1. Os₄Cd₃Si₃(100) (C2/m, No. 12), film thickness 14.0 Å: DFT-PBEsol density of states within about 0.2 eV of the Fermi level 0.755 states/eV per atom
2. 2H-tantalum disulfide, isolated sheet, number of layers: 3: DFT-r2SCAN density of states within about 0.2 eV of the Fermi level 0.722 states/eV per atom
3. WMo2 (P-3m1), (10-10) surface, 3.8 Å film: DFT-r2SCAN density of states within about 0.2 eV of the Fermi level 0.938 states/eV per atom
4. ordered CdS₀.₅Se₀.₅(110) (P4/mmm, No. 123), film thickness 8.3 Å: revPBE density of states within about 0.2 eV of the Fermi level 0.101 states/eV per atom
5. CuPt-ordered In₀.₅Ga₀.₅Sb: DFT-PBEsol (remark: doubtful) density of states within about 0.2 eV of the Fermi level 0.027 states/eV per atom
6. WMo (P21/m), (001) surface, 20.5 Å film: DFT-PBEsol density of states within about 0.2 eV of the Fermi level 0.653 states/eV per atom
7. TiGeSi(100) (C2/c, No. 15), film thickness 8.5 Å: DFT-PBEsol density of states within about 0.2 eV of the Fermi level 0.495 states/eV per atom
8. ordered TaAs₀.₅P₀.₅ (Imm2, No. 44): DFT-r2SCAN density of states within about 0.2 eV of the Fermi level 0.116 states/eV per atom
9. Nb₂WMo₂(0001) (R3̄m, No. 166), film thickness 9.2 Å: DFT-PBEsol density of states within about 0.2 eV of the Fermi level 0.898 states/eV per atom
10. FePtNi(100) (Imm2, No. 44), film thickness 6.7 Å: DFT-PBE density of states within about 0.2 eV of the Fermi level 0.916 states/eV per atom, spin polarisation near the Fermi level -51.34 %, largest spin moment on one atom 3.115 μB
11. LaMn₂Ge₂(101) (I4/mmm, No. 139), film thickness 3.8 Å: DFT-PBEsol density of states within about 0.2 eV of the Fermi level 0.920 states/eV per atom, spin polarisation near the Fermi level -26.26 %, largest spin moment on one atom 3.403 μB
12. L21 ScCu₂In(110), film thickness 11.2 Å: DFT-PBE density of states within about 0.2 eV of the Fermi level 0.539 states/eV per atom
13. Co₃Ru(0001) (P6₃/mmc, No. 194), film thickness 6.0 Å: DFT-PBEsol (remark: doubtful) density of states within about 0.2 eV of the Fermi level 1.731 states/eV per atom
14. B2 AuZn (Pm-3m): DFT-r2SCAN density of states within about 0.2 eV of the Fermi level 0.227 states/eV per atom, mean Fermi velocity 15.50 10⁵ m/s
15. β-Bi₂Pd, isolated sheet, 1L: vdW-DF-cx density of states within about 0.2 eV of the Fermi level 0.387 states/eV per atom
16. AuInSn, film with its surfaces parallel to the (110) planes, about 9 Å thick, with bismuth in place of the outermost indium: PW91 density of states within about 0.2 eV of the Fermi level 0.539 states/eV per atom
17. Ni₃In₂Sb₂ (C2/m, No. 12): DFT (LDA) density of states within about 0.2 eV of the Fermi level 0.412 states/eV per atom
18. rock-salt yttrium monosulfide(001), film thickness 11.1 Å: DFT-PBE density of states within about 0.2 eV of the Fermi level 0.517 states/eV per atom
19. Ta₂CN(112̄0) (P3m1, No. 156), film thickness 6.5 Å: DFT-PBEsol density of states within about 0.2 eV of the Fermi level 0.433 states/eV per atom
20. WGeSi(110) (I4mm, No. 107), film thickness 9.2 Å: DFT-PBEsol density of states within about 0.2 eV of the Fermi level 0.564 states/eV per atom
21. HfZrH4 (C2/m), (010) surface, 5.3 Å film: DFT-PBEsol density of states within about 0.2 eV of the Fermi level 0.313 states/eV per atom
22. S-phase MgCuAl₂(001), film thickness 7.0 Å: DFT-PBEsol density of states within about 0.2 eV of the Fermi level 0.410 states/eV per atom
23. Mn2AlB2 MAB phase (Cmmm), (100) surface, 7.2 Å film: DFT-PBE density of states within about 0.2 eV of the Fermi level 0.557 states/eV per atom, spin polarisation near the Fermi level 9.10 %, largest spin moment on one atom 2.468 μB
24. Ti₂Te₂P (R3̄m, No. 166), isolated sheet, number of layers: 3: DFT (LDA) density of states within about 0.2 eV of the Fermi level 0.485 states/eV per atom